Sb$_2$Se$_3$, 2D sheet / DFT (PBEsol) / ionization potential (IP) 5.41 eV
LiY2Al in Fm-3m / DFT (PBE) / volume per atom 24.3 Å³/atom
ordered Hf$_{0.75}$Zr$_{0.25}$O$_2$ in P-42m, tetragonal, (001) plane strained biaxially by -3.6%, remaining dimensions unchanged / DFT (PBEsol) / frequency of the lowest Γ-point optical mode (negative values denote imaginary frequencies) 109.6 1/cm
AlFe$_2$Mo in I4/mmm, tetragonal / MACE-MPA-0 (machine-learned potential) (remark: doubtful) / ΔH$_f$ -0.20 eV/atom